C_Si + H near the 4H-SiC/SiO₂ interface (polar faces), 6.4 Å from the SiO₂/4H-SiC(000-1) C-face interface (interface 2), on the 4H-SiC side; HISS (remark: one site in one model; shallow levels aren't counted; the passivant doesn't stay bonded at the defect); thermodynamically stable charge state with EF at the 4H-SiC valence band maximum: 1 e; stable charge q for a Fermi energy at the 4H-SiC conduction-band edge: -1 e